Computed values

| compound | symmetry | case | method | remark | result |
|---|---|---|---|---|---|
| cubic CsTlCl3 | Fm-3m | -3% uniaxial strain along [111] | LDA | - | mean electron effective mass 0.20 m_e |
| Co<sub>2</sub>Cu<sub>2</sub>Al | I4/mmm, #139 | - | SevenNet-l3i5 (machine-learned potential) | doubtful: it relaxed to a cell whose proportions differ from the given one's by over 8% | volume 11.6 Å³/atom |
| As<sub>2</sub>FeAlO<sub>6</sub> | R3m, #160 | - | PET-OMat-S (machine-learned potential) | - | volume 12.5 Å³/atom |
| Hg2SSe | P3m1 | - | rev-vdW-DF2 | - | volume 28.6 Å³/atom |
| MgZnSi2O6 | Cm | +1.5% biaxial strain in the (100) plane, other dimensions held | PBE | - | theoretical band gap 3.44 eV |
| TiReS<sub>2</sub>Te<sub>2</sub> | P-6m2, #187 | - | PBE+D3(BJ) | - | density of states within about 0.2 eV of the Fermi level 0.703 states/eV per atom; spin polarisation near the Fermi level 25.71 %; largest spin moment on one atom 0.394 μB |
| Si<sub>2</sub>CO<sub>6</sub> | C222, #21 | external pressure of 7.5 GPa | MACE-MPA-0+D3(BJ) (machine-learned potential) | - | volume 11.2 Å³/atom |
| ordered Cd<sub>0.75</sub>Zn<sub>0.25</sub>Te<sub>0.5</sub>Se<sub>0.5</sub> | Amm2, #38 | uniaxial [001] strain of -2.4% | vdW-DF-cx | - | volume 29.4 Å³/atom |
| ordered In<sub>0.5</sub>Ga<sub>0.5</sub>P | P3m1, #156 | - | PET-OMat-S (machine-learned potential) | - | elastic constant C44 31.67 GPa; Poisson's ratio (Hill average) 0.261; Vickers hardness (empirical estimate) 5.622 GPa; longitudinal speed of sound in a polycrystal 5.155 km/s; transverse speed of sound in a polycrystal 2.933 km/s; elastic Debye temperature 338.2 K |
| SnSi7 | P-43m | -0.5% biaxial strain in the (001) plane | PET-OMAD-S (machine-learned potential) | - | volume 21.5 Å³/atom |
| spinel zinc indate | - | - | SevenNet-0 (machine-learned potential) | - | formation energy -1.55 eV/atom |
| ordered PtGe<sub>0.25</sub>Si<sub>0.75</sub> | Cmc2<sub>1</sub>, #36 | biaxially strained by -0.5% in the (001) plane | TPSS | - | density of states within about 0.4 eV of the Fermi level 0.254 states/eV per atom |